crystal	system	theory	remark	result
interstitial O in a stack of monoclinic HfO2(001) between TaC(001) electrodes	2.1 Å from the electrode's outer plane at interface 2, 7.5×10¹³ per cm²	LAK	one site in one model; not checked against measurements	formation energy with EF at the electrode Fermi level, relative to O2 molecules -4.98 eV
bond scission of adsorbed CHCHO that gives C2H2* and O* on cobalt (0001)	-	RPBE//rev-vdW-DF2	-	transition-state energy relative to the adsorbed reactant 0.79 eV
cyclo[CCH(O)CH2CH2CCHCH2CH2]* + O* → cyclo[CCH(O)CH2CH2CCHCH2CH]* + OH* on Ru(0001)	-	harmonic transition-state theory on optB88-vdW//rev-vdW-DF2	the same calculation in rev-vdW-DF2 missed its lab check on barriers	log10 of the forward reaction rate per site in s⁻¹ at unit coverages and 200 °C -0.5; log10 of the forward reaction rate per site in s⁻¹ at unit coverages and 300 °C 1.9; log10 of the forward reaction rate per site in s⁻¹ at unit coverages and 400 °C 3.6; 300 °C reverse rate constant per site at unit coverages, log10(k/s⁻¹) 4.9
polar Pca2₁ phase of Hf0.5Zr0.5O2 with 3.12 cat.% Ge and 3.12 cat.% Ti	zero pressure, one Hf15Zr15GeTiO64 SQS	r2SCAN meta-GGA	not checked against measurements	calculated band-gap energy (counting any defect levels) 3.4 eV